DFT results

Mo(110) surface with a 1/2 ML (2×1) oxygen overlayer in threefold sites, surface Mo atom (bonded to 2 O and 10 Mo, and to N of the adsorbate; 1.0 Å below the adsorbate-free surface's top heavy atom) beside reacted ZrCp(NMe2)3 (split into C9H17N2Zr (on Mo and O) and C2H6N (on Mo)), coverage 0.89 per nm²
functional: r2SCAN on r2SCAN+rVV10 geometries
remark: other products may be lower
net Bader charge of the molybdenum atom in the ground state: 0.81 e
Q_Bader of Mo (final state, incl. core-hole charge): 0.35 e